Rb2TiF6 (P-3m1): calculated and measured properties

Density: calculated: r2SCAN+U 3.83 g/cm³; DFT-r2SCAN 3.84 g/cm³; r2SCAN+rVV10 3.97 g/cm³; DFT-PBE 3.54 g/cm³; r2SCAN+U+rVV10 3.96 g/cm³ | lab: 3.6 g/cm³